Within DFT (r2SCAN), a Ga atom (bonded to 4 O and 1 H; to 4 O without the defect; 1.80 Å from the defect) at interstitial H (charge -1; as H on metal; nearest metals Zn at 1.7 Å, Ga at 1.8 Å, Zn at 2.7 Å, Ga at 2.9 Å and Zn at 3.0 Å) in InGaZnO4 in the amorphous phase (remark: not checked against measurements; a learned potential made the glass; usually not the lowest form at this charge; without the cell's charged background, about 0.2 eV higher per unit of positive charge; with the core hole its sign may differ) is found to have an initial-state ΔBE(Ga 1s) vs. the Ga mean in the defect-free film of -0.09 eV and an initial-state ΔBE(Ga 1s) vs. the same atom without the defect of -0.26 eV.
Within DFT (r2SCAN), a Ga atom (neighbours O at 1.86, 1.90, 1.94 and 2.10 Å; H at 1.67 Å; nearest metal Ga at 2.99 Å; 1.67 Å from the defect) at an O vacancy holding two H (charge +2; as one H on metal and a hydroxyl; the missing O was bonded to 1 In and 2 Ga; nearest metals Ga at 1.6 Å, Ga at 2.0 Å, In at 2.6 Å, Ga at 3.2 Å and Ga at 3.3 Å) in amorphous indium gallium zinc oxide with an atomic ratio of In:Ga:Zn = 1:4:1 (remark: not checked against measurements; a learned potential made the glass; without the cell's charged background, about 0.2 eV higher per unit of positive charge; with the core hole its sign may differ) is found to have an initial-state ΔBE(Ga 1s) vs. the Ga mean in the defect-free film of 0.19 eV and an initial-state ΔBE(Ga 1s) vs. the same atom without the defect of 0.22 eV.
A Ga atom (bonded to 4 O; 3.80 Å from the defect) at an O vacancy holding one H (charge -1; as H on metal; the missing O was bonded to 1 Ga and 3 Zn; nearest metals Ga at 1.6 Å, Zn at 1.6 Å, Ga at 2.0 Å, Ga at 3.2 Å and Ga at 3.3 Å) in amorphous indium gallium zinc oxide with an atomic ratio of In:Ga:Zn = 1:3:2 was studied in DFT (r2SCAN) (remark: not checked against measurements; a learned potential made the glass; it may ionize in a larger cell; metals trap two of the electrons, and in HSE06 such forms are almost never as stable as charge +1; without the cell's charged background, about 0.2 eV higher per unit of positive charge; with the core hole its sign may differ), where its initial-state ΔBE(Ga 1s) vs. the Ga mean in the defect-free film equals 0.05 eV and its initial-state ΔBE(Ga 1s) vs. the same atom without the defect equals -0.03 eV.
Within DFT (r2SCAN), a Ga atom (bonded to 4 O; 4.00 Å from the defect) at an O vacancy holding two H (charge 0; as two H on metals; the missing O was bonded to 2 In and 1 Ga; nearest metals Ga at 1.9 Å, In at 2.1 Å, In at 2.2 Å, Ga at 3.6 Å and In at 3.7 Å) in amorphous indium gallium oxide with an atomic In:Ga ratio of 1:1 (remark: not checked against measurements; a learned potential made the glass; with the core hole its sign may differ) is found to have an initial-state ΔBE(Ga 1s) vs. the Ga mean in the defect-free film of -0.08 eV and an initial-state ΔBE(Ga 1s) vs. the same atom without the defect of 0.14 eV.
Within DFT (r2SCAN), a Ga atom (bonded to 4 O; 2.92 Å from the defect) at interstitial H (charge -1; as a hydroxyl; nearest metals Ga at 2.3 Å, In at 2.7 Å, Ga at 2.9 Å, In at 2.9 Å and Ga at 2.9 Å) in amorphous In-Ga-Zn oxide (In:Ga:Zn = 2:2:1) (remark: not checked against measurements; a learned potential made the glass; metals trap two of the electrons, and in HSE06 such forms are almost never as stable as charge +1; without the cell's charged background, about 0.2 eV higher per unit of positive charge; with the core hole its sign may differ) is found to have an initial-state ΔBE(Ga 1s) vs. the Ga mean in the defect-free film of -0.03 eV and an initial-state ΔBE(Ga 1s) vs. the same atom without the defect of 0.11 eV.
Within DFT (r2SCAN), a Ga atom (bonded to 4 O; 2.93 Å from the defect) at an O vacancy holding one H (charge +1; as H on metal; the missing O was bonded to 1 In, 1 Ga and 2 Zn; nearest metals Zn at 1.9 Å, Zn at 1.9 Å, In at 2.3 Å, Ga at 2.9 Å and Ga at 3.6 Å) in amorphous indium gallium zinc oxide with an atomic ratio of In:Ga:Zn = 1:1:2 (remark: not checked against measurements; a learned potential made the glass; without the cell's charged background, about 0.2 eV higher per unit of positive charge; with the core hole its sign may differ) is found to have an initial-state ΔBE(Ga 1s) vs. the Ga mean in the defect-free film of -0.02 eV and an initial-state ΔBE(Ga 1s) vs. the same atom without the defect of 0.41 eV.
A Ga atom (bonded to 4 O; to 5 O without the defect; 2.71 Å from the defect) at an O vacancy (charge +2; the missing O was bonded to 3 Ga; nearest metals Ga at 2.3 Å, Ga at 2.4 Å, Ga at 2.7 Å, Ga at 3.0 Å and Ga at 3.3 Å) in amorphous Ga2O3 was studied in DFT (r2SCAN) (remark: not checked against measurements; a learned potential made the glass; without the cell's charged background, about 0.2 eV higher per unit of positive charge; with the core hole its sign may differ), where its initial-state ΔBE(Ga 1s) vs. the Ga mean in the defect-free film equals 0.79 eV and its initial-state ΔBE(Ga 1s) vs. the same atom without the defect equals 0.87 eV.
Within DFT (r2SCAN), a Ga atom (bonded to 4 O; 3.30 Å from the defect) (the higher in shift of 2 such) at an O vacancy (charge +2; the missing O was bonded to 4 Ga; nearest metals Ga at 2.1 Å, Ga at 2.1 Å, Ga at 2.1 Å, Ga at 2.2 Å and Ga at 3.3 Å) in amorphous indium gallium oxide with an atomic In:Ga ratio of 1:2 (remark: not checked against measurements; a learned potential made the glass; without the cell's charged background, about 0.2 eV higher per unit of positive charge; with the core hole its sign may differ) is found to have an initial-state ΔBE(Ga 1s) vs. the Ga mean in the defect-free film of 0.19 eV and an initial-state ΔBE(Ga 1s) vs. the same atom without the defect of 0.04 eV.
A Ga atom (with a share of the trapped electrons; neighbours O at 1.83, 1.92 and 2.01 Å; nearest metal Ga at 2.55 Å; 2.94 Å from the defect) at interstitial H (charge -1; as a hydroxyl; nearest metals Ga at 2.5 Å, Ga at 2.6 Å, Ga at 2.9 Å, Ga at 3.0 Å and Zn at 3.2 Å) in amorphous indium gallium zinc oxide with an atomic ratio of In:Ga:Zn = 1:2:1 was studied in DFT (r2SCAN) (remark: not checked against measurements; a learned potential made the glass; metals trap two of the electrons, and in HSE06 such forms are almost never as stable as charge +1; without the cell's charged background, about 0.2 eV higher per unit of positive charge; with the core hole its sign may differ), where its initial-state ΔBE(Ga 1s) vs. the Ga mean in the defect-free film equals 0.00 eV and its initial-state ΔBE(Ga 1s) vs. the same atom without the defect equals -0.16 eV.
A Ga atom (bonded to 5 O; 3.31 Å from the defect) at interstitial H (charge -1; as a hydroxyl; nearest metals Ga at 2.6 Å, Ga at 2.6 Å, Ga at 2.7 Å, Ga at 2.8 Å and Ga at 2.8 Å) in amorphous In-Ga oxide (In:Ga = 1:5) was studied in DFT (r2SCAN) (remark: not checked against measurements; a learned potential made the glass; metals trap two of the electrons, and in HSE06 such forms are almost never as stable as charge +1; includes a lasting rearrangement of the glass; without the cell's charged background, about 0.2 eV higher per unit of positive charge; with the core hole its sign may differ), where its initial-state ΔBE(Ga 1s) vs. the Ga mean in the defect-free film equals -0.52 eV and its initial-state ΔBE(Ga 1s) vs. the same atom without the defect equals 0.00 eV.
A Ga atom (bonded to 6 O; 2.32 Å from the defect) at an O vacancy holding two H (charge +2; as one H on metal and a hydroxyl; the missing O was bonded to 4 In; nearest metals In at 2.0 Å, In at 2.3 Å, In at 2.4 Å, In at 2.7 Å and In at 3.6 Å) in amorphous indium gallium zinc oxide with an atomic ratio of In:Ga:Zn = 2:1:1 was studied in DFT (r2SCAN) (remark: not checked against measurements; a learned potential made the glass; without the cell's charged background, about 0.2 eV higher per unit of positive charge; with the core hole its sign may differ), where its initial-state ΔBE(Ga 1s) vs. the Ga mean in the defect-free film equals 0.19 eV and its initial-state ΔBE(Ga 1s) vs. the same atom without the defect equals 0.31 eV.
A Ga atom (bonded to 5 O; 3.96 Å from the defect) at an O vacancy holding one H (charge -1; as H on metal; the missing O was bonded to 3 In; nearest metals In at 1.7 Å, In at 2.1 Å, In at 2.3 Å, Ga at 3.0 Å and Zn at 3.1 Å) in amorphous indium gallium zinc oxide with an atomic ratio of In:Ga:Zn = 4:2:3 was studied in DFT (r2SCAN) (remark: not checked against measurements; a learned potential made the glass; it may ionize in a larger cell; metals trap two of the electrons, and in HSE06 such forms are almost never as stable as charge +1; without the cell's charged background, about 0.2 eV higher per unit of positive charge; with the core hole its sign may differ), where its initial-state ΔBE(Ga 1s) vs. the Ga mean in the defect-free film equals 0.16 eV and its initial-state ΔBE(Ga 1s) vs. the same atom without the defect equals 0.07 eV.
Within DFT (r2SCAN), a Ga atom (bonded to 4 O; 3.59 Å from the defect) at interstitial H (charge -1; as H on metal; nearest metals Zn at 1.6 Å, Ga at 1.9 Å, Zn at 2.3 Å, Ga at 2.8 Å and Ga at 3.0 Å) in amorphous indium gallium zinc oxide with an atomic ratio of In:Ga:Zn = 2:3:1 (remark: not checked against measurements; a learned potential made the glass; usually not the lowest form at this charge; without the cell's charged background, about 0.2 eV higher per unit of positive charge; with the core hole its sign may differ) is found to have an initial-state ΔBE(Ga 1s) vs. the Ga mean in the defect-free film of -0.18 eV and an initial-state ΔBE(Ga 1s) vs. the same atom without the defect of -0.09 eV.